ordered Mg0.5Zn0.5O [R-3m]; r2SCAN; B/G ratio 1.94; vl 7.54 km/s; transverse sound velocity 4.17 km/s; vm 4.64 km/s; Debye temp. 653 K; minimum lattice thermal conductivity 2.0 W/mK
MgNi2Ga [Fm-3m]; r2SCAN; ħω_p 6.67 eV; Fermi velocity vF (rms) 6.17 ×10⁵ m/s; product of resistivity and mean free path 7.10 ×10⁻¹⁶ Ω m²
KTlCdGeTe4 [I222]; HSE06; theoretical minimum direct band gap 1.65 eV; bandgap calculated with spin–orbit coupling (SOC) 1.28 eV; theoretical Eg^dir (with SOC) 1.41 eV
YUSe4 [C2/m]; r2SCAN+rVV10; hole effective mass at 5° from the normal to the ab plane 0.64 m0; hole effective mass along b 2.0 m0; hole eff. mass (5° from a) 2.9 m0